Calculated properties

Task: estimate the DFT-r2SCAN result for nickel chromium oxide (NiCrO₄) (Cmcm, orthorhombic).
Answer: bulk modulus B 88 GPa